First-principles data

- monoclinic HfSn2PtS8 [C2/m]: PBEsol (remark: doubtful) reciprocal of the direction-averaged inverse hole effective mass 0.924 m₀
- rhombohedral ordered AlP0.6Sb0.4 [R3m], (10-10) plane strained biaxially by -1.5%: HISS+SOC computed direct gap Eg,dir 1.275 eV, strain-induced change in total energy 5.479 meV atom⁻¹, avg. in-plane stress (+ = tension) -2.513 GPa
- orthorhombic CdHg2Se3 [Cmc2_1]: r2SCAN+D4 computed bandgap 0.00 eV
- orthorhombic ZrVNb2N4 [Pmm2], same cell size and shape as ZrTaNb2N4: HSE06 near-Fermi-level density of states (DOS, window half-width ≈ 0.2 eV) 0.354 states/eV per atom
- Sc4InN5 [I4/m]: r2SCAN formation energy -1.74 eV per atom
- rhombohedral KTlI2 [R3m], [11-20] axis strained uniaxially by +3%: r2SCAN+SOC volume 44.8 Å³/atom
- Sb2SSeTe [P21/m], +2% biaxial strain in the (010) plane: HSEsol computed bandgap 0.57 eV
- Pt2SSe [P-4m2], -2% uniaxial strain along [110]: PBEsol lowest optical phonon frequency at Γ (imaginary shown as negative) 96.56 1/cm
- trigonal Au2In2Sb [P-3m1], [11-20] axis strained uniaxially by -1.5%: PBEsol (remark: doubtful: a reported test of magnetic order or of stability may not show what is said of it) strain-induced change in total energy -0.506 meV atom⁻¹
- ScZrAg4Ga2 [P-6m2]: MACE-MPA-0 (machine-learned potential) (remark: without LO-TO splitting) maximum zone-center phonon frequency (no LO-TO splitting) 201 1/cm
- tetragonal LaAuN [P4/nmm]: optPBE-vdW (remark: without LO-TO splitting) maximum zone-center phonon frequency (no LO-TO splitting) 420 1/cm
- monoclinic ScGaBi2S6 [Pm]: r2SCAN average electron effective mass 0.46 m₀